Within r2SCAN meta-GGA, Ba5CuC2O2 (space group P2/m) is found to have a crystal density of 5.23 g/cc, a formation energy with respect to competing phases of 446 meV/atom, an energy of cohesion of 4.21 eV per atom and a Fermi-level density of states of 0.07 per eV per atom.

Bi2Ca2ClO12P3 (space group P1, #1) was studied in r2SCAN+rVV10, where its crystal density equals 4.45 g/cc, its formation energy with respect to competing phases equals 68 meV/atom and its energy of cohesion equals 5.27 eV per atom.

Te2S5 (space group P-1) was studied in r2SCAN+rVV10, where its crystal density equals 3.44 g/cc, its formation energy with respect to competing phases equals 85 meV/atom and its energy of cohesion equals 2.83 eV per atom.

AlFeIr2 (space group Fm-3m, #225) was studied in r2SCAN meta-GGA, where its crystal density equals 14.34 g/cc, its energy of cohesion equals 6.24 eV per atom and its Fermi-level density of states equals 0.50 per eV per atom.

Within r2SCAN meta-GGA, Mn3Zn2Ge5 (space group P3) is found to have a crystal density of 6.31 g/cc, a formation energy with respect to competing phases of 84 meV/atom, an energy of cohesion of 3.22 eV per atom and a Fermi-level density of states of 0.27 per eV per atom.

CuO6Sc2Te (space group P4_2/mnm, #136) was studied in r2SCAN+rVV10, where its crystal density equals 5.07 g/cc, its formation energy with respect to competing phases equals 321 meV/atom, its energy of cohesion equals 5.38 eV per atom and its Fermi-level density of states equals 0.25 per eV per atom.

Mg2Zn2SiN4 (space group P-1) (no spin) was studied in r2SCAN meta-GGA, where its crystal density equals 4.31 g/cc and its energy of cohesion equals 4.02 eV per atom.

Au2O5Pt (space group Pbam, #55) (NM calculation) was studied in r2SCAN meta-GGA, where its crystal density equals 10.07 g/cc, its energy of cohesion equals 3.59 eV per atom and its Fermi-level density of states equals 0.407 per eV per atom.

GeS2Se (space group R-3, #148) was studied in r2SCAN meta-GGA, where its crystal density equals 3.05 g/cc, its formation energy with respect to competing phases equals 63 meV/atom and its energy of cohesion equals 3.30 eV per atom.

Within r2SCAN meta-GGA, Sr2YPSe6 (space group P-1) is found to have a crystal density of 4.59 g/cc, a formation energy with respect to competing phases of 123 meV/atom and an energy of cohesion of 4.11 eV per atom.

CaFO3V (space group C2/m, #12) was studied in r2SCAN meta-GGA, where its crystal density equals 3.10 g/cc, its formation energy with respect to competing phases equals 55 meV/atom and its energy of cohesion equals 5.81 eV per atom.

Within r2SCAN+U, Fe3GaO6 (space group Pna2_1, #33) is found to have a crystal density of 5.22 g/cc and a formation energy with respect to competing phases of 15 meV/atom.